r2SCAN+rVV10 with HSE06 band edges gives a LaAsTe(101)/SrSe(100) junction a valence offset (film less substrate) of 1.25 eV and a conduction offset (film less substrate) of -1.23 eV. r2SCAN+rVV10 with HSE06 band edges gives a CaNb₂O₆(100)/CaF₂(110) junction a valence offset (film less substrate) of 1.97 eV and a conduction offset (film less substrate) of -2.23 eV. r2SCAN+rVV10 with HSE06 band edges predicts that a GaS(0001)/cubic GeTe(100) junction has a valence offset (film less substrate) of -1.74 eV and a conduction offset (film less substrate) of 0.261 eV. r2SCAN+rVV10 with HSE06 band edges gives a Sc₂O₃(110)/BAs(110) junction a valence offset (film less substrate) of -4.55 eV and a conduction offset (film less substrate) of -0.616 eV. r2SCAN+rVV10 with HSE06 band edges predicts that Ibam SiSe2(010) on Fm-3m CrN(100) has a valence offset (film less substrate) of -1.39 eV and a conduction offset (film less substrate) of -0.351 eV. r2SCAN+rVV10 with HSE06 band edges gives a ZnSe(110)/Si(110) junction a valence offset (film less substrate) of -0.966 eV and a conduction offset (film less substrate) of 0.259 eV. In the lab, the interface of Si with ZnSe shows a valence band offset of 1.25 eV (Si's edge is the higher, photoemission) and a conduction band offset of 0.22 eV (ZnSe's edge is the higher, amorphous Si on cleaved ZnSe, photoemission). r2SCAN+rVV10 with HSE06 band edges predicts that an AlAs(110)/CaCd₂P₂(101̄1) junction has a valence offset (film less substrate) of -0.502 eV and a conduction offset (film less substrate) of -0.140 eV. r2SCAN+rVV10 with HSE06 band edges predicts that Pca21 Bi2MoO6(100) on P63/mmc WSe2(0001) has a valence offset (film less substrate) of -2.06 eV and a conduction offset (film less substrate) of -0.428 eV. r2SCAN+rVV10 with HSE06 band edges predicts that P21/m ZrSe3(001) on P42/mnm CoF2(100) has a valence offset (film less substrate) of 2.22 eV and a conduction offset (film less substrate) of -1.80 eV. r2SCAN+rVV10 with HSE06 band edges predicts that a ZnSe(100)/tetragonal BaTiO₃(100) junction, lattice match 2 has a valence offset (film less substrate) of 1.74 eV and a conduction offset (film less substrate) of 0.797 eV. r2SCAN+rVV10 with HSE06 band edges gives a CsHgF₃(110)/SrTiO₃(110) junction a valence offset (film less substrate) of -0.617 eV and a conduction offset (film less substrate) of -1.62 eV. r2SCAN+rVV10 with HSE06 band edges predicts that P63/mmc WS2(0001) on Pbcm PbO(100) has a valence offset (film less substrate) of 0.224 eV and a conduction offset (film less substrate) of -1.17 eV. r2SCAN+rVV10 with HSE06 band edges gives a CsCl(100)/Ba₄As₂O(001) junction a valence offset (film less substrate) of -4.87 eV and a conduction offset (film less substrate) of 0.582 eV. r2SCAN+rVV10 with HSE06 band edges gives an YOF(0001)/Pd₃P₂S₈(0001) junction a valence offset (film less substrate) of -0.233 eV and a conduction offset (film less substrate) of 3.90 eV. r2SCAN+rVV10 with HSE06 band edges predicts that a ScAl₃C₃(101̄0)/Li₂O(111) junction has a valence offset (film less substrate) of 3.27 eV and a conduction offset (film less substrate) of -2.66 eV. r2SCAN+rVV10 with HSE06 band edges gives a Bi₄Si₃O₁₂(110)/GaAs(110) junction a valence offset (film less substrate) of -2.11 eV and a conduction offset (film less substrate) of 1.41 eV. r2SCAN+rVV10 with HSE06 band edges gives Pnma SnSe(100) on R-3m CaGa2As2(11-20), fit 3 a valence offset (film less substrate) of -1.59 eV and a conduction offset (film less substrate) of -1.01 eV. r2SCAN+rVV10 with HSE06 band edges predicts that a GaBO₃(101̄4)/Sr₄P₂O(001) junction has a valence offset (film less substrate) of -5.09 eV and a conduction offset (film less substrate) of -0.690 eV. r2SCAN+rVV10 with HSE06 band edges predicts that a CdTe(110)/Sr₄As₂O(001) junction, lattice match 2 has a valence offset (film less substrate) of -0.149 eV and a conduction offset (film less substrate) of -0.606 eV. r2SCAN+rVV10 with HSE06 band edges gives a Mg₃P₂O₈(011)/ZnO(112̄0) junction a valence offset (film less substrate) of -1.42 eV and a conduction offset (film less substrate) of 3.31 eV. r2SCAN+rVV10 with HSE06 band edges predicts that I-42d AgGaS2(110) on P42/mnm ZnF2(110) has a valence offset (film less substrate) of 3.82 eV and a conduction offset (film less substrate) of -0.0661 eV. r2SCAN+rVV10 with HSE06 band edges gives I4/mmm Cs2HgO2(001) on F-43m InP(100), fit 2 a valence offset (film less substrate) of -1.73 eV and a conduction offset (film less substrate) of 0.300 eV. r2SCAN+rVV10 with HSE06 band edges gives a cubic ZnS(110)/Sc₂Se₃(001) junction a valence offset (film less substrate) of -0.930 eV and a conduction offset (film less substrate) of 1.22 eV. r2SCAN+rVV10 with HSE06 band edges gives a GaSb(111)A/CaMg₂As₂(0001) junction a valence offset (film less substrate) of 0.772 eV and a conduction offset (film less substrate) of -0.456 eV. r2SCAN+rVV10 with HSE06 band edges gives a BAs(110)/B(011̄2) junction a valence offset (film less substrate) of -0.0435 eV and a conduction offset (film less substrate) of -0.342 eV. r2SCAN+rVV10 with HSE06 band edges gives a Dy₂O₂Te(103)/orthorhombic perovskite BaTiO₃(010) junction (remark: 4f levels left out) a valence offset (film less substrate) of 2.71 eV and a conduction offset (film less substrate) of 0.863 eV. r2SCAN+rVV10 with HSE06 band edges predicts that a CaZn₂As₂(0001)/Ca₂ZnN₂(001) junction, lattice match 2 has a valence offset (film less substrate) of 0.895 eV and a conduction offset (film less substrate) of 0.510 eV. r2SCAN+rVV10 with HSE06 band edges predicts that Pm-3m Na3OCl(110) on P31c Si3N4(10-10) has a valence offset (film less substrate) of -0.179 eV and a conduction offset (film less substrate) of -2.66 eV. r2SCAN+rVV10 with HSE06 band edges predicts that P-3m1 TiS2(0001) on P-4m2 AlGaAs2(001) [zincblende (100)] has a valence offset (film less substrate) of -0.0881 eV and a conduction offset (film less substrate) of -1.22 eV. r2SCAN+rVV10 with HSE06 band edges predicts that a SrWO₄(001)/SrO(100) junction has a valence offset (film less substrate) of -1.95 eV and a conduction offset (film less substrate) of -0.771 eV. r2SCAN+rVV10 with HSE06 band edges predicts that Pmc21 ScAlN2(110) [wurtzite (10-10)] on F-43m AlSb(110) has a valence offset (film less substrate) of -2.25 eV and a conduction offset (film less substrate) of 0.406 eV. r2SCAN+rVV10 with HSE06 band edges predicts that Fm-3m Na2Se(110) on P21/m TiS3(001) has a valence offset (film less substrate) of 0.00418 eV and a conduction offset (film less substrate) of 1.86 eV.